Calculated properties

TiN(100), initially bare, with N swapped for 2 O at 5.6 nm⁻², recoil ejection of Ti from the surface, kick along the outward normal to the Ti atom, which has 1 Ti-N and 4 Ti-O bonds to the surface and is outermost, 0.71 nm² cell at 0 K, one trajectory after a recoil of 14.67 eV
functional: r²SCAN molecular dynamics
spin moment inside the atomic spheres of the titanium at 7.14 fs: 0.62 μB
spin moment inside the atomic spheres of the titanium at 14.86 fs: 1.17 μB
spin moment inside the atomic spheres of the titanium at 22.29 fs: 1.67 μB
spin moment inside the atomic spheres of the titanium at 33.24 fs: 1.99 μB
spin moment inside the atomic spheres of the titanium at 46.69 fs: 2.13 μB
spin moment inside the atomic spheres of the titanium at 59.98 fs: 2.19 μB